Simulation summary

The (11-20) surface of WMoN2 [P3m1] (4.3 Å film) was studied in DFT (LDA), where its E_surf equals 1.80 J/m2.

Within PW91+SOC, GePbCSn [R3m] is found to have a calculated bandgap energy of 0.00 eV.

hcp Y [P63/mmc] was studied in DFT-PBE, where its DOS within ~0.2 eV of EF equals 1.943 states/eV per atom and its ⟨vF⟩ equals 2.594 10⁵ m/s.

Magnesium-site cadmium (CdMg) (site 2 of 3) in ordered Mg0.5Zn0.5O [Cm] (1 in 6) was studied in DFT-PBEsol, where its substitution energy equals 3.54 eV.

The (100) surface of CoPd3Ni2 [C2/m] (12.8 Å film) was studied in DFT (LDA), where its DOS within ~0.2 eV of EF equals 1.313 states/eV per atom, its spin polarisation of the electronic states near the Fermi level equals -73.70 % and its maximum local spin moment equals 1.979 μB.

Within DFT-PBEsol, the CuNiSeTe(11-20) surface [R3m] (5.5 Å film) is found to have a mean distance to the closest neighbouring atom of 2.411 Å, a separation of the film's two opposite outermost atomic planes of 3.514 Å and a shortest interatomic distance d_min of 2.304 Å.

the ReSTe(001) surface [F-43m] (15.1 Å film) was studied in DFT-PBEsol, where its E_surf equals 0.65 J/m2.

BiAlS3 [P3m1] was studied in PBE+D4, where its mean atomic volume equals 23.6 Å³ per atom.